With HSE06 on r²SCAN geometries, we obtain for an O atom (bonded to 3 In; 3.30 Å from the defect) at interstitial H (charge -1; as a hydroxyl; nearest metals In at 2.7 Å, In at 2.8 Å, In at 2.9 Å, Ga at 2.9 Å and Zn at 3.1 Å) in amorphous In-Ga-Zn-O (In:Ga:Zn = 3:1:1) (remark: such values missed their lab check; a learned potential made the glass; it may ionize in a larger cell; metals trap two of the electrons, and in HSE06 such forms are almost never as stable as charge +1; includes a lasting rearrangement of the glass) a quadrupole coupling C_Q of ¹⁷O of 2.25 MHz.
With LAK on r²SCAN geometries, we obtain for an O atom (bonded to 2 In, 1 Ga and 1 Zn; 3.23 Å from the defect) at an O vacancy holding two H (charge +2; as one H on metal and a hydroxyl; the missing O was bonded to 1 In and 2 Ga; nearest metals Ga at 1.9 Å, Ga at 2.1 Å, In at 2.3 Å, Zn at 2.9 Å and Zn at 3.1 Å) in amorphous InGaZnO4 (remark: such values missed their lab check; a learned potential made the glass; includes a lasting rearrangement of the glass) a quadrupole coupling C_Q of ¹⁷O of 4.92 MHz.